Computed values

According to HSE06+D3(BJ), TeAs$_{2}$ in P$\bar{3}$m1 (+1.5% uniaxial strain along [1-100], other dimensions held) has a calculated band gap of 0.00 eV.
According to HSE06, KMgCuTe$_{2}$ in P2/c has a calculated band gap of 2.70 eV.